Computed values

[DFT-r2SCAN] trigonal V₂Mn₃Fe₄Si₃ (space group P3̄m1, #164): volume = 10.8 Å³/atom
[r2SCAN+rVV10] monoclinic SrCa(O₂)₂ (space group C2, #5): volume = 13.3 Å³/atom
[r2SCAN+U] monoclinic Ag₂BiNi₂V₂O₈(AsO₄) (space group Cc, #9): volume = 12.7 Å³/atom
[DFT-r2SCAN] cubic Ba₃Al₇Si₁₆ (space group P4̄3n, #218): volume = 22.8 Å³/atom
[DFT-r2SCAN] orthorhombic Ti₂Zn₃Al₃ (space group Pmmm, #47): volume = 14.9 Å³/atom
[HSEsol] tetragonal PbLa₂Se₄ (space group I4̄2d, #122): volume = 26.2 Å³/atom
[DFT-r2SCAN] orthorhombic beryllium sulfide (space group Imm2, #44): volume = 15.5 Å³/atom
[DFT-r2SCAN] orthorhombic LiBaAlTe₃ (space group Cmcm, #63): volume = 31.9 Å³/atom
[DFT-r2SCAN] anti-ThCr2Si2-type La₂BiO₂: volume = 23.6 Å³/atom
[DFT-r2SCAN] tetragonal AuGaSi₂Sb₄ (space group I4̄, #82): volume = 28.3 Å³/atom
[DFT-r2SCAN] orthorhombic TlYO₃ (space group Ibca, #73): volume = 15.0 Å³/atom
[DFT-r2SCAN] Li3Sc2Ni2Zn3Sb5 (space group Imm2): volume = 19.6 Å³/atom